Computed values

## InFe₂MnC (C2/m)
DFT-r2SCAN results
field gradient Vzz (Mn): -9.80 ×10²¹ V/m²
field gradient's asymmetry (Mn): 0.26
quadrupole coupling size (Mn): 78.2 MHz
highest NQR line (Mn): 23.2 MHz
field gradient Vzz (Fe): -8.50 ×10²¹ V/m²
field gradient's asymmetry (Fe): 0.39

## Au₂NaRb₃P₂ (Pm)
r²SCAN+rVV10 results
energy above hull: 36 meV/atom
cohesive energy: 2.81 eV/atom
density: 5.34 g/cm³
formation energy with spin-orbit coupling: -0.515 eV/atom